Computed values

rev-vdW-DF2 predicts that the reaction Cu(Cp)* + H* → Cu* + CpH* on Al/Cu-terminated η2-CuAl(001) (axes b < c < a) (remark: the saddle is only one stage's, and another may be higher; DFT didn't follow the whole path) has a Cu-C distance in the transition state (breaking bond) of 2.05 Å, a C-H distance in the transition state (forming bond) of 1.61 Å, a magnitude of the transition state's imaginary frequency (rigid slab) of 997 cm-1, a net Bader charge on the adsorbate in the transition state of -1.48 e and a zero-point correction to the forward barrier of -0.04 eV.